Calculated properties

RPBE + transition-state theory with a kT/h prefactor predicts that a Si DB with three C nearest neighbours near the interface of SiO2/4H-SiC, polar faces (0.8 Å into the 4H-SiC from interface 1, the Si face, (0001), of 4H-SiC against SiO2, total charge 0, reaction: Si-H → bare Si + H in a nearby bond) (remark: one path at one site in one model; the bonds that change differ from those named; a lower spin state wasn't relaxed; the same calculation in HSE06 missed its lab check) has a log10 of the zero-point-corrected reverse rate per second (at 125 °C) of -11.3 and a log10 of the zero-point-corrected reverse rate per second (at 400 °C) of -1.2.

DFT (r2SCAN) predicts that As on N's site next to P on N's site in wurtzite GaN in P63mc (charge +2, atom: P with 4 Ga at 2.26 to 2.48 Å and 1 As at 2.46 Å, part of the defect) has a Bader charge of P (ground state) of -0.83 e.

HSE06 on r2SCAN geometries predicts that an H atom (neighbours In at 1.98 Å (which has 5 O), In at 2.02 Å (5 O); nearest O at 2.46 and 2.52 Å) at interstitial H (charge -1; as H on metal; nearest metals In at 2.0 Å, In at 2.0 Å, In at 2.7 Å, In at 3.1 Å and In at 3.2 Å) in amorphous indium zinc oxide with an atomic In:Zn ratio of 5:1 (remark: such values missed their lab check, which had only other elements; a learned potential made the glass; usually not the lowest form at this charge; includes a lasting rearrangement of the glass) has a quadrupole coupling C_Q of ²H of 0.043 MHz and a field-gradient asymmetry η of 0.10.

HSE06 ΔSCF on r2SCAN+rVV10 geometries predicts that a surface Al atom (bonded to 4 N, and to Al of the adsorbate; 1.1 Å below the adsorbate-free surface's top heavy atom) beside reacted AlCl3 (split into AlCl2 (on Al and N) and Cl (on Al)) on clean (10-10)-oriented AlN surface (adsorbate coverage of 1.08 per nm²) (remark: its lab check passed, but had no case like this; its calibration, in a metal, may not carry over; other products may be lower) has a core-level Al 2p3/2 binding energy (from the vacuum level of the adsorbate-free surface, calibrated to one measured line) of 77.70 eV.